{"formula": "interface between a-Mg2Sc2O5 and 1L WS2", "xc": "r2SCAN with hybrid band edges", "remark": "a learned potential made the glass; this method failed its lab check", "conduction band discontinuity (Mg2Sc2O5 relative to WS2) [eV]": 2.546, "valence band discontinuity (barrier for holes) [eV]": 1.136}
{"formula": "tetragonal Sn (100) on cubic GeTe (110)", "xc": "r2SCAN+rVV10 with HSE06 band edges", "remark": "this method failed a lab check: a barrier's change between two metals on one substrate", "electron injection barrier [eV]": 0.29, "hole injection barrier [eV]": 0.00}
{"formula": "MgAl2O4 (001) with a Nb (110) overlayer", "xc": "r2SCAN+rVV10 with HSE06 band edges", "electron injection barrier [eV]": 2.59}
{"formula": "cubic ZrMo2 (111) on trigonal Ge2Sb2Te5 (0001)", "xc": "r2SCAN+rVV10 with HSE06 band edges", "remark": "this method failed a lab check: a barrier's change between two metals on one substrate", "electron injection barrier [eV]": 0.16, "hole injection barrier [eV]": 0.17}
{"formula": "Zn in place of Ga at the interface of Pt(001) on GaN(0001)", "case": "1.42×10¹⁴ per cm²", "xc": "HSE06", "remark": "the cell has a built-in field; a lone dopant may differ; an idealized interface; the same calculation in r2SCAN failed its lab check on Si and Ge", "barrier height for electrons (Φ_B,n) [eV]": 2.23, "φ_B,p [eV]": 0.97}
{"formula": "monoclinic Ni3Sn4 (001) on cubic CsH (100)", "xc": "r2SCAN+rVV10 with HSE06 band edges", "remark": "this method failed a lab check: a barrier's change between two metals on one substrate", "electron injection barrier [eV]": 0.92, "hole injection barrier [eV]": 2.30}
{"formula": "Rh2Sn/InGaP2 (001) Schottky junction", "xc": "r2SCAN with HSE06 band edges", "remark": "this method failed its lab check", "electron injection barrier [eV]": 0.90, "hole injection barrier [eV]": 0.83}
{"formula": "NaCl (110) with a Rh (111) overlayer", "xc": "r2SCAN+rVV10 with HSE06 band edges", "electron injection barrier [eV]": 2.76}
{"formula": "Be4B/Ga2AsSb (001) Schottky junction", "xc": "r2SCAN with HSE06 band edges", "remark": "this method failed its lab check", "electron injection barrier [eV]": 0.27, "hole injection barrier [eV]": 0.15}
{"formula": "phosphorus replacing silicon at the interface between TiN(111) and Si(111)", "case": "impurity sheet density 1.95×10¹⁴ cm⁻²", "xc": "HSE06", "remark": "an idealized interface; the same calculation in r2SCAN failed its lab check", "barrier height for electrons (Φ_B,n) [eV]": 0.19, "φ_B,p [eV]": 0.96}
{"formula": "Pt2Ga3/Si (001) Schottky junction", "xc": "r2SCAN with HSE06 band edges", "remark": "this method failed its lab check", "electron injection barrier [eV]": 0.69, "hole injection barrier [eV]": 0.43}
{"formula": "1L h-BN on a V (110) electrode", "xc": "r2SCAN+rVV10 with HSE06 band edges", "electron injection barrier [eV]": 1.925, "hole injection barrier [eV]": 3.696}
{"formula": "body-centered cubic W (100) on orthorhombic Cu2ZnSiS4 (110)", "xc": "r2SCAN+rVV10 with HSE06 band edges", "remark": "this method failed a lab check: a barrier's change between two metals on one substrate", "electron injection barrier [eV]": 1.29, "hole injection barrier [eV]": 1.41}
{"formula": "amorphous Nb2O5 on Ge", "xc": "r2SCAN with hybrid band edges", "remark": "a learned potential made the glass; this method failed its lab check", "conduction band discontinuity (Nb2O5 relative to Ge) [eV]": 1.00, "valence band discontinuity (barrier for holes) [eV]": 3.65}
{"formula": "rhombohedral NiS (10-11) on cubic MgAl2O4 (111)", "xc": "r2SCAN+rVV10 with HSE06 band edges", "remark": "this method failed a lab check: a barrier's change between two metals on one substrate", "electron injection barrier [eV]": 4.73, "hole injection barrier [eV]": 2.54}
{"formula": "Hf4CuSi4/AlGaAs2 (001) Schottky junction", "xc": "r2SCAN with HSE06 band edges", "remark": "this method failed its lab check", "electron injection barrier [eV]": 0.80, "hole injection barrier [eV]": 0.94}
{"formula": "AuCu3/Ga2AsP (110) Schottky junction", "xc": "r2SCAN with HSE06 band edges", "remark": "this method failed its lab check", "electron injection barrier [eV]": 1.16, "hole injection barrier [eV]": 0.65}
{"formula": "VIr/GaAs (001) Schottky junction", "xc": "r2SCAN with HSE06 band edges", "remark": "this method failed its lab check", "electron injection barrier [eV]": 0.50, "hole injection barrier [eV]": 0.72}
{"formula": "La2SiO5 (100) with a Pd (111) overlayer", "xc": "r2SCAN+rVV10 with HSE06 band edges", "electron injection barrier [eV]": 3.60}
{"formula": "CoAl/AlAs (001) Schottky junction", "xc": "r2SCAN with HSE06 band edges", "remark": "this method failed a lab check: a barrier's change between two contacts on one III–V crystal; this method failed a lab check: a barrier's change between two nitrides or other such compounds on Si or Ge", "electron injection barrier [eV]": 0.97, "hole injection barrier [eV]": 1.02}
{"formula": "Cmcm SrSn(010) on F-43m GaAs(110)", "xc": "r2SCAN+rVV10 with HSE06 band edges", "remark": "this method failed a lab check: a barrier's change between two metals on one substrate", "electron injection barrier [eV]": 0.40, "hole injection barrier [eV]": 0.91}
{"formula": "tetragonal Hf5Te4 (110) on trigonal AgScSe2 (10-14)", "xc": "r2SCAN+rVV10 with HSE06 band edges", "remark": "this method failed a lab check: a barrier's change between two metals on one substrate", "electron injection barrier [eV]": 1.46, "hole injection barrier [eV]": -0.11}
{"formula": "YIr on AlN(0001)", "xc": "r2SCAN with HSE06 band edges", "remark": "this method failed its lab check", "electron injection barrier [eV]": 2.53, "hole injection barrier [eV]": 3.07}
{"formula": "interface between a-Hf0.9Sc0.1O1.95 and GaP", "xc": "r2SCAN with hybrid band edges", "remark": "a learned potential made the glass; this method failed its lab check", "conduction band discontinuity (Hf0.9Sc0.1O1.95 relative to GaP) [eV]": 1.496, "valence band discontinuity (barrier for holes) [eV]": 2.329}